First-principles data

a pair of neutral Ge and Hg atoms in vacuum (head-on impact, CM-frame energies, lowest electronic state obtained) was studied in scalar-relativistic r2SCAN (remark: not checked against measurements), where its distance of closest approach r0 at E = 1000 eV equals 0.683 angstrom and its distance of closest approach r0 at E = 3000 eV equals 0.504 angstrom.

a pair of neutral Zr and Ru atoms in vacuum (head-on impact, CM-frame energies, lowest electronic state obtained) was studied in scalar-relativistic PBE0 (remark: not checked against measurements), where its distance of closest approach r0 at E = 1 eV equals 1.590 angstrom, its distance of closest approach r0 at E = 3 eV equals 1.551 angstrom, its distance of closest approach r0 at E = 10 eV equals 1.459 angstrom, its distance of closest approach r0 at E = 30 eV equals 1.315 angstrom, its distance of closest approach r0 at E = 100 eV equals 1.107 angstrom and its distance of closest approach r0 at E = 300 eV equals 0.901 angstrom.